Calculated properties

lutetium niobium selenide LuNbSe$_4$ (P-6m2, hexagonal), +1% biaxial strain in the (0001) plane | PBE+D3(BJ) | lattice constant a: 3.563 Å | lattice constant c: 12.88 Å | density: 6.846 g/cm³ | mean distance to the nearest neighbour: 2.701 Å | shortest distance from Nb to its first shell of neighbours: 2.629 Å | longest distance from Nb to its first shell of neighbours: 2.629 Å
Ti$_3$SiO$_8$ (Cmmm, orthorhombic) | DFT-r2SCAN | theoretical band gap: 2.00 eV
Al$_3$PAs$_2$ (P3m1, trigonal), -1.2% biaxial strain in the (0001) plane | DFT-PBEsol | static permittivity: 11.1
hafnium zirconium niobium oxide HfZr$_2$NbO$_8$ (P-4m2, tetragonal) | DFT-PBEsol | density: 7.446 g/cm³ | mean distance to the nearest neighbour: 2.062 Å | lattice constant a: 3.564 Å | lattice constant c: 10.21 Å | mean distance from the Nb site to its 4 nearest neighbours: 2.041 Å
Ni$_3$SiO$_5$ (P4/nmm, tetragonal) | PBE+U | net moment: 0.00 μB per atom
NaCuTaNbO$_6$ (R3, rhombohedral) | DFT (LDA) | elastic constant C33: 262.0 GPa | elastic constant C44: 57.87 GPa | Poisson's ratio (Hill average): 0.363 | longitudinal speed of sound in a polycrystal: 6.349 km/s | transverse speed of sound in a polycrystal: 2.942 km/s | elastic Debye temperature: 444.2 K
tin zirconium selenide SnZrSe$_4$ (P-3m1, trigonal) | rev-vdW-DF2 | density: 5.645 g/cm³ | mean distance to the nearest neighbour: 2.719 Å | lattice constant a: 3.813 Å | lattice constant c: 24.56 Å | mean distance from the Sn site to its 6 nearest neighbours: 2.731 Å
MoSeTe, sheet | rVV10 (remark: doubtful: it includes the strain energy of another functional's geometry) | energy of formation: -0.06 eV per atom
ordered AlAs$_{0.5}$Sb$_{0.5}$ (P-4m2, tetragonal), +2% uniaxial strain along [110], other dimensions held | DFT-PBEsol (remark: without LO-TO splitting) | top optical phonon: 348 cm⁻¹
demicheleite-(Cl) (bismuth sulfochloride), -4.5% uniaxial strain along [010], other dimensions held | PBEsol+D3(BJ) | mean electron mass: 0.79 electron masses
HgSiNAs (P3m1, trigonal), on the lattice of HgSiNP | DFT-PBEsol | theoretical band gap: 0.00 eV
TlVCSn (P3m1, trigonal) | revPBE | density of states within about 0.2 eV of the Fermi level: 0.625 states/eV per atom | mean Fermi velocity: 2.514 10⁵ m/s
zinc cadmium telluride ZnCd$_5$Te$_6$ (P31m, trigonal) | DFT-r2SCAN | energy of formation: -0.56 eV per atom
tungsten nickel silicide WNi$_2$Si$_3$ (Pmc2$_1$, orthorhombic) | DFT-PBE | net moment: 0.00 μB per atom
gadolinium copper arsenide GdCuAs$_2$ (P4/nmm, tetragonal) | r²SCAN+D4 | theoretical band gap: 0.00 eV
barium lanthanum tantalum oxide Ba$_2$LaTaO$_6$ (P4/mmm, tetragonal) | DFT-PBEsol | energy of formation: -2.94 eV per atom